Compound  Space group  System  Functional  Remark  Result
tausonite (STO)  -  Au-on-Ti substitution  r²SCAN with HSE06 band edges  a charge may not be stable; such peaks were too low in GaN  peak emission energy Eem for hole capture at charge 0 (if radiative) 0.92 eV
greenockite (cadmium sulphide)  -  Rh-on-Cd substitution  r²SCAN+rVV10 with HSE06 band edges  such peaks were too low in GaN  peak photon energy emitted if electron capture by the +1 charge state is radiative 1.20 eV
zinc orthostannate  P4₁22, no. 91  Co at an interstitial site  r²SCAN with HSE06 band edges  a lower state may be missing; a charge may not be stable; an unsure finite-size correction; the carriers may be the host's own; the guest may have taken a host atom's site; such peaks were too low in GaN  peak photon energy emitted if electron capture by the +4 charge state is radiative 2.54 eV
Mg3CdTe4  P-43m  Ru on Mg's site, an ordered alloy  r²SCAN+rVV10 with HSE06 band edges  such peaks were too low in GaN  peak emission energy Eem for hole capture at charge -1 (if radiative) 1.64 eV
ordered Ga₀.₂₅Al₀.₇₅P  P-43m, no. 215  Mo-on-Ga substitution, alloy with an ordered atomic arrangement  r²SCAN with HSE06 band edges  such peaks were too low in GaN  peak emission energy Eem for hole capture at charge 0 (if radiative) 1.26 eV
ordered Ga₀.₅Al₀.₅Sb  P-4m2, no. 115  As at an interstitial site, alloy with an ordered atomic arrangement  r²SCAN+rVV10 with HSE06 band edges  a lower state may be missing; a charge may not be stable; such peaks were too low in GaN  peak emission energy Eem for hole capture at charge -1 (if radiative) 0.42 eV
hexagonal cadmium selenide  -  Nb-on-Cd substitution  r²SCAN+rVV10 with HSE06 band edges  such peaks were too low in GaN  peak photon energy emitted if electron capture by the +2 charge state is radiative 0.63 eV
ordered ZnSe₀.₂₅S₀.₇₅  P-43m, no. 215  Mn at an interstitial site, alloy with an ordered atomic arrangement  r²SCAN with HSE06 band edges  a lower state may be missing; such peaks were too low in GaN  peak emission energy Eem for hole capture at charge +1 (if radiative) 1.05 eV